a near-interface Si vacancy in SiO2/Si(111) (1.9 Å into the Si from interface 1, at a site bonded to 4 Si) was studied in HISS (remark: one site in one model; shallow levels aren't counted; a nearby site is lower; a lower state of another sort isn't counted; the carrier is trapped on other atoms nearby), where its thermodynamically stable charge state with the Fermi level at the Si valence band maximum equals 1 e and its stable charge q with the Fermi energy at the bottom of the Si conduction band equals -2 e.
interstitial H near the interfaces of the Si(001)/SiO2/ZrO2 stack (depth 0.4 Å in the amorphous ZrO2, from interface 2 (the first interface between SiO2 and ZrO2), 1 O neighbours in charge state +1, 2 Zr in charge state -1) was studied in HSE06 (remark: one site in one model; shallow levels aren't counted; includes a wider rearrangement of the stack; its depth differs with its charge), where its thermodynamically stable charge state with the Fermi level at the Si valence band maximum equals 1 e and its stable charge q with the Fermi energy at the bottom of the Si conduction band equals -1 e.
a Si vacancy near the interface of HfO2/SiO2 on Si(110) (0.6 Å into the Si from interface 4, the lower (110) face of Si against SiO2, at a site bonded to 1 O + 3 Si) was studied in HISS (remark: one site in one model; shallow levels aren't counted; the defect moves or rebonds away from this site; includes a wider rearrangement of the stack), where its thermodynamically stable charge state with the Fermi level at the Si valence band maximum equals 2 e and its stable charge q with the Fermi energy at the bottom of the Si conduction band equals 0.00 e.
Within TASK, Pt_Si in the vicinity of the Si4O5N2/Si(001) interface (at a depth of 3.4 Å in the Si from interface 1) (remark: one site in one model; shallow levels aren't counted) is found to have a thermodynamically stable charge state with the Fermi level at the Si valence band maximum of 0.00 e and a stable charge q with the Fermi energy at the bottom of the Si conduction band of -1 e.